{"compound": "HF adsorbed on Ru/Si-terminated CsCl-type RuSi(110) precovered with 10.3 F per nm²", "system": "0.97 nm² cell", "method": "rev-vdW-DF2", "remark": "this method missed its lab check on clean surfaces; the surface itself rearranges; the layer rearranges into a lower form than its reference; the layer has a lower arrangement that the search missed; the search may have missed a lower arrangement of the layer; may include a further rebuilding of the surface; the layer is metastable", "E_ads (negative if bound) [eV]": -0.58}
{"compound": "pristine Rh(111) slab", "system": "band of the antisymmetric Mo-F stretch of F bonded to Mo and Rh (the higher in wavenumber of 2 such; one mode per cell) at the reacting site after the step MoF6 → MoF5* + F*, in-plane cell area of 1.0 nm²", "method": "rev-vdW-DF2", "remark": "not checked against measurements; the product may have lower forms", "surface-normal component of the infrared intensity per cell [km/mol]": 0.0}
{"compound": "(2×2) phase of fcc-site O on Ir(111) at 1/4 ML coverage", "system": "surface Ir atom (bonded to 9 Ir, and to Cl of the adsorbate; 1.2 Å below the adsorbate-free surface's top heavy atom; one of 3 alike) beside reacted SiMe2Cl2 (split into C2H6ClSi (on Ir and O) and Cl (on Ir)), at a coverage of 0.98/nm²", "method": "PBEsol ΔSCF on r2SCAN+rVV10 geometries", "remark": "its lab check passed, but had no case like this; other products may be lower", "Ir 4f7/2 core-level binding energy (CLBE, Fermi-level reference, aligned to one measured peak) [eV]": 60.45, "XPS chemical shift of Ir 4f7/2 from the substrate component [eV]": -0.36}
{"compound": "Cu2O(111), starting from the clean surface, with 0.8 O per nm² each exchanged for 2 Cl", "system": "reaction O(surface) + 2 HCl(g) → 2 Cl(surface) + H2O(g), surface area of 1.24 nm² per cell", "method": "r2SCAN+rVV10", "remark": "not checked against measurements; a rebuilt layer, which a real surface needn't reach; its electronic state is in doubt", "mean energy of reaction for building up this coverage from zero [eV]": -3.22}
{"compound": "MgF2(110)", "system": "ligand transfer F* + HCOOH → HCOO* + HF, which hands HCOO to a top Mg atom (originally bonded to 5 F), 1.58 nm² cell", "method": "r2SCAN+rVV10", "ZPE(TS) − ZPE(adsorbed state) [eV]": -0.03, "zero-point contribution to the energy of the transition state above the separated reactants [eV]": 0.03, "zero-point energy contribution to the adsorption energy prior to reaction [eV]": 0.06, "ZPE(separated products) − ZPE(separated reactants) [eV]": -0.06}
{"compound": "amorphous Ga-Zn mixed oxide with a molar Ga-to-Zn ratio of 1:5", "system": "O atom (neighbours Ga at 1.86 Å (which has 3 O), Ga at 1.90 Å (4 O), Zn at 2.07 Å (5 O), Zn at 2.46 Å (5 O); 2.83 Å from the defect) at an O vacancy holding one H (charge 0; as H on metal; the missing O was bonded to 1 Ga and 2 Zn; nearest metals Zn at 1.6 Å, Ga at 1.9 Å, Zn at 1.9 Å, Zn at 3.1 Å and Zn at 3.5 Å)", "method": "r²SCAN", "remark": "not checked against measurements; a learned potential made the glass; it may ionize in a larger cell; this form is never the stable one in HSE06", "isotropic component of the ¹⁷O hyperfine tensor [MHz]": -65.4, "principal value of A(¹⁷O) with the smallest magnitude [MHz]": -52.5, "principal ¹⁷O hyperfine coupling constant of intermediate magnitude [MHz]": -52.7, "largest-magnitude ¹⁷O A-tensor principal component [MHz]": -91.0}
{"compound": "argutite (GeO2)", "system": "nitrogen interstitial", "method": "HSE", "distance between N and its nearest neighbor O in the +3 charge state [Å]": 1.38}
{"compound": "a-Al2O3-coated a-InGaZnO4", "system": "O atom (bonded to 3 Al at 1.77 to 2.00 Å; 2.2 Å from the defect's centre; 5.4 Å into the amorphous Al2O3 from the other interface) at an O vacancy (charge +2; 5.1 Å into the amorphous Al2O3 from the interface) in a stack", "method": "HSE06 ΔSCF", "remark": "atoms' shifts narrowly missed their lab check; one small model of the interface; includes a wider rearrangement of the stack", "XPS binding-energy shift of O 1s from the same atom's defect-free value [eV]": 1.07}
{"compound": "isolated Sc atom dissolved in sp²-bonded a-BN", "system": "for q = +3, averaged over cells with only the lowest-energy site of each counted", "method": "r²SCAN", "remark": "this method missed its lab check; the glass is a bond-switching model", "minimum interatomic distance to Sc [Å]": 2.15}
{"compound": "ZrHfO4", "space_group": "No. 7", "system": "substitutional tantalum on the hafnium site neighboring substitutional aluminum on the hafnium site, polar orthorhombic phase, Hf and Zr in alternate (001) planes, charge -1, spin 1/2, about C1 symmetry, nucleus: Hf with 7 O at 2.04 to 2.26 Å, 3.78 Å from the atom with the most spin", "method": "DD-PBE0 on HSE06 geometries", "net unpaired spin inside the atomic Voronoi polyhedron [electrons]": 0.005}
{"compound": "HfS2 (P-3m1) with As on 2.08% of the S sites (6.2×10²⁰ cm⁻³)", "system": "bulk layered crystal, periodic array of neutral dopants, at the undoped r2SCAN+rVV10 lattice, no spin-orbit coupling", "method": "LAK on r2SCAN+rVV10 geometries", "remark": "not checked against measurements; the valence band edge is ill-defined", "computed mean energy of the second-lowest minority-spin As p level in the gap (above the valence band edge) [eV]": 0.93, "computed bottom of the second-lowest minority-spin As p level in the gap (above the valence band edge) [eV]": 0.87, "computed top of the second-lowest minority-spin As p level in the gap (above the valence band edge) [eV]": 0.97, "filling of the second-lowest minority-spin As p level in the gap [%]": 0.0, "share on As of the second-lowest minority-spin As p level in the gap [%]": 34}
{"compound": "m-HfO2", "system": "substitutional tin on the hafnium site neighboring substitutional nitrogen on the oxygen site, charge +2, spin 1/2, on the O site with 3 Hf at a mean 2.08 Å, about C1 symmetry, nucleus: Hf with 7 O at 2.03 to 2.25 Å, 3.08 Å from the atom with the most spin", "method": "HSE", "remark": "the isotropic part lacks core polarization", "¹⁷⁷Hf HFC principal value A_ii (lowest in magnitude) [MHz]": 22.9, "¹⁷⁷Hf principal hyperfine coupling constant (middle by magnitude) [MHz]": 23.2, "¹⁷⁷Hf A-tensor eigenvalue of largest magnitude [MHz]": 31.0}